Simulation summary

Formula; Space group; System; Functional; Remark; Result
TiV5; Cmmm; (100) surface, 4.3 Å film; HSEsol; doubtful: it includes the strain energy of another functional's geometry; surface energy 2.41 J/m2
Rh2PdZn9; P4/mmm, No. 123; neutral vacancy on the zinc sublattice (site 4 of 4), cell size N_atoms = 48; GGA-PBEsol; -; mean density of states in a window of roughly ±0.4 eV centred on E_F 0.402 states/eV per atom
TiPd2; I4/mmm, No. 139; palladium-site gallium, sublattice concentration 1/18; SevenNet-0 (machine-learned potential); -; substitution energy E_sub 0.01 eV
In2TeMoO8; Cmmm; -; r2SCAN meta-GGA; -; "length of lattice vector a 6.682 Å; b-axis lattice constant 6.869 Å; lattice parameter c 6.431 Å; density 6.538 g/cm^3; mean distance to the closest neighbouring atom 1.998 Å"
ScHf3Te8; C2/m; sheet, 1 layer; r2SCAN+D3(BJ); -; mean density of states in a window of roughly ±0.2 eV centred on E_F 0.190 states/eV per atom
ZrPdAg; P63/mmc, No. 194; neutral antisite silver on the palladium sublattice, cell size N_atoms = 36; r2SCAN+SOC; -; mean density of states in a window of roughly ±0.4 eV centred on E_F 0.682 states/eV per atom
Ca3Ta3WN7Cl; R3m, No. 160; distant dopant pair; r2SCAN+SOC; -; mean density of states in a window of roughly ±0.4 eV centred on E_F 0.263 states/eV per atom
HfTaN; P4/nmm; -; SG4; -; V/N 13.8 Å^3/atom
YSeF (yttrium selenide fluoride); P4/nmm, No. 129; neutral vacancy on the selenium sublattice, cell size N_atoms = 24; HSE06 hybrid DFT; doubtful; "cell spin magnetic moment 0.250 μB; largest local spin magnetic moment μ_spin 0.021 μB"
Ag8CuIn5; P3m1; -; r2SCAN meta-GGA; -; "length of lattice vector a 3.074 Å; lattice parameter c 33.57 Å"
BaCoO2; P3121; -; r2SCAN meta-GGA; -; largest local spin magnetic moment μ_spin 2.451 μB
Mg3ZnBi2Sb2N8; P1, No. 1; -; GGA-PBEsol; doubtful; directional harmonic mean hole mass ⟨1/m_h*⟩⁻¹ 0.945 m_0
Ga2AlN2P; Imm2, No. 44; (100) surface, thickness t = 5.1 Å; HISS; -; computed E_gap 2.72 eV
MgMnO2; P21/m; neutral O interstitial, 32-atom cell; r2SCAN+rVV10; -; "cell spin magnetic moment 0.000 μB; largest local spin magnetic moment μ_spin 4.464 μB"
CsLi2Sb; Pmmn, No. 59; -; r2SCAN-L; doubtful: it includes the strain energy of another functional's geometry; E_f -0.69 eV per atom
Mg5VRh6; Cmmm; (010) surface, 6.5 Å film; r2SCAN meta-GGA; -; surface energy 1.58 J/m2
BaNi2SnSb; P4/nmm; Mg substituting for Sn, 25% Mg; r2SCAN meta-GGA; -; "length of lattice vector a 4.557 Å; lattice parameter c 10.51 Å; average distance from the dopant site to its 4 nearest neighbors 2.714 Å; per-atom volume change ΔV/V_0 -0.220 %"
ScGa2AlO6; C2/c, No. 15; -; MACE-MPA-0 (machine-learned potential); -; V/N 11.1 Å^3/atom
Zn2SiO4 (zinc orthosilicate); I-42d, No. 122; oxygen-site bromine, sublattice concentration 1/16; DFT-LDA; doubtful: it includes the strain energy of another functional's geometry; substitution energy E_sub 5.28 eV
ZrNi4Ag; F-43m, No. 216; neutral vacancy on the silver sublattice, cell size N_atoms = 24; PBEsol+DMFT; -; "maximum long-time d-shell magnetic moment in the paramagnetic phase 0.123 μB; highest instantaneous on-site magnetic moment of the d electrons 1.018 μB"
K6InTe4Cl; P63mc, No. 186; tellurium-site iodine (4-fold site), sublattice concentration 1/8; DFT-LDA; doubtful: the moment doesn't fit the electron count, so bands are partly filled on this k-mesh; "computed maximum gap around the Fermi energy 1.457 eV; computed energy gap between occupied and unoccupied states 0.000 eV"
TaMo2Si6; C2/m, No. 12; (110) surface, thickness t = 8.5 Å; r2SCAN meta-GGA; -; mean density of states in a window of roughly ±0.2 eV centred on E_F 0.411 states/eV per atom
InMnF3; Ama2, No. 40; (100) surface, thickness t = 8.1 Å; optB88-vdW; not the ground state; magnetization M 1.00 μ_B/atom
ZrW2O8 (zirconium tungstate); Pmn21, No. 31; zirconium-site tantalum, sublattice concentration 1/4; BLYP; doubtful: the moment doesn't fit the electron count, so bands are partly filled on this k-mesh; "cell spin magnetic moment 0.704 μB; largest local spin magnetic moment μ_spin 0.232 μB"